{"formula": "an O vacancy with added H near the interface of amorphous SiO2 on amorphous InGaZnO4 (model 2)", "case": "1.2 Å into the amorphous InGaZnO4 from interface 1", "xc": "DFT (r2SCAN)", "remark": "one site in one model; shallow levels aren't counted; the passivant doesn't stay bonded at the defect; the defect moves or rebonds away from this site; its depth differs with its charge", "most stable charge state over the full EF range of the a-InGaZnO₄ bandgap [e]": 3}